Simulation summary

Al3GaN2Sb2 (Cmm2), substitutional Ge impurity at the Sb site, 1 in 8 by PET-MAD-S 1.6 (machine-learned potential) => energy of substitution 0.24 eV
γ-TeO2 (P212121), Be substituting for Te, 1 in 8 by SevenNet-0 (machine-learned potential) => energy of substitution -1.64 eV
Pd2CuSn (P4/mmm), As substituting for Sn, 1 in 8 by PET-OMAD-S (machine-learned potential) => energy of substitution 0.93 eV
TaSi2 (P3212), Pt substituting for Si, 1 in 18 by DFT (PBEsol) => energy of substitution 0.73 eV
CaAuGa6 (P4/mmm), Cd substituting for Au, 1 in 4 by r²SCAN+SOC (remark: doubtful: it includes the strain energy of another functional's geometry) => energy of substitution 1.46 eV
K3Ni2F7 (I4/mmm), Ba substituting for K (9-fold site), 1 in 6 by DFT (r2SCAN) (remark: not the ground state; doubtful) => energy of substitution -1.10 eV
orthorhombic MgO3Si perovskite, substitutional Fe impurity at the Mg site, 1 in 8 by DFT (PBEsol) => energy of substitution 4.59 eV
orpiment (As2S3), substitutional Sb impurity at the S site (site 1 of 3), 1 in 24 by optB86b-vdW (remark: doubtful: it includes the strain energy of another functional's geometry) => energy of substitution 1.43 eV
Cd3MgSe6Zn2 (Cm), substitutional As impurity at the Se site (site 4 of 6), 1 in 18 by DFT (PBEsol) => energy of substitution 2.21 eV
MgO16W4Zn3 (P2), substitutional N impurity at the O site (site 8 of 8), 1 in 32 by r²SCAN+D3(BJ)-ATM => energy of substitution 4.92 eV
CuSbTe (Pnma), Mn substituting for Cu, 1 in 8 by hybrid DFT (HSE06) (remark: doubtful: it includes the strain energy of another functional's geometry) => energy of substitution 0.16 eV
α-PbO2-type O2Sn, substitutional Lu impurity at the Sn site, 1 in 8 by PBEsol+D3(BJ) (remark: doubtful: it includes the strain energy of another functional's geometry) => energy of substitution -3.05 eV
GaInTe2, substitutional Zn impurity at the In site in a sheet, 1 in 9 by r²SCAN+rVV10 (remark: doubtful: it includes the strain energy of another functional's geometry) => energy of substitution 0.86 eV
CaGe3Rh6Sb (P-6m2), substitutional Si impurity at the Ge site, 1 in 9 by hybrid DFT (HSE06) => energy of substitution -0.49 eV
zinc blende GaN, substitutional Ru impurity at the Ga site, 1 in 16 by DFT (r2SCAN) => energy of substitution 4.82 eV
In4SSe3 (P6_3mc), substitutional As impurity at the S site, 1 in 6 by rVV10 => energy of substitution 1.55 eV
N6ScY5 (C2/m), substitutional Si impurity at the N site (site 2 of 2), 1 in 24 by PET-OMat-S (machine-learned potential) => energy of substitution 5.63 eV
Al2Cu2Zn (P2/c), substitutional Ga impurity at the Zn site, 1 in 6 by optB86b-vdW (remark: doubtful: it includes the strain energy of another functional's geometry) => energy of substitution -0.06 eV
TiSi2-type Al2Ru, substitutional O impurity at the Al site, 1 in 16 by r²SCAN+D3(BJ) => energy of substitution 2.04 eV
AlGeLa (P6_3/mmc), substitutional Hf impurity at the La site (site 1 of 2), 1 in 12 by vdW-DF3-opt2 => energy of substitution 2.11 eV
Be2F8K2Sr (R-3m), substitutional Mg impurity at the Be site, 1 in 8 by DFT (PBEsol) => energy of substitution 0.65 eV
As3In4Sb (P-4m2), substitutional Sn impurity at the As site (site 2 of 2), 1 in 12 by mBEEF (remark: doubtful: it includes the strain energy of another functional's geometry) => energy of substitution 1.38 eV
Co2AgS4 (I41/amd), Pb substituting for Ag, 1 in 4 by PET-OMat-S (machine-learned potential) => energy of substitution -0.11 eV
cubic Laves phase Ir2Sc, substitutional Y impurity at the Sc site, 1 in 8 by PET-MAD-S 1.6 (machine-learned potential) => energy of substitution -0.19 eV
Mo3Se3Te5W (P1), substitutional Br impurity at the Te site (site 2 of 5), 1 in 10 by PET-OMat-S (machine-learned potential) (remark: doubtful: it includes the strain energy of another functional's geometry) => energy of substitution 0.24 eV
Sc2SbSe (P-6m2), Sn substituting for Sb, 1 in 12 by SevenNet-0 (machine-learned potential) => energy of substitution 0.71 eV
Hf2S (P6_3/mmc), substitutional Cu impurity at the Hf site, 1 in 16 by hybrid DFT (HSE06) => energy of substitution 1.60 eV
AlGaNiRu (Pmmm), substitutional Si impurity at the Al site, 1 in 8 by r²SCAN+SOC => energy of substitution 0.69 eV
L12 AuCu3 (Pm-3m), substitutional Pt impurity at the Au site, 1 in 8 by DFT (LDA) (remark: doubtful: it includes the strain energy of another functional's geometry) => energy of substitution -0.61 eV
Ag2CaS2 (P-3m1), substitutional Hg impurity at the Ag site, 1 in 18 by SCAN+rVV10 (remark: doubtful: it includes the strain energy of another functional's geometry) => energy of substitution 1.18 eV
Ca5Ga2Mg (Fmmm), substitutional Cd impurity at the Ca site (14-fold site), 1 in 20 by DFT (PBEsol) => energy of substitution 0.02 eV
Hf2MoSi2Ta (Pmc2_1), substitutional Zr impurity at the Ta site, 1 in 4 by DFT (PBEsol) => energy of substitution 0.32 eV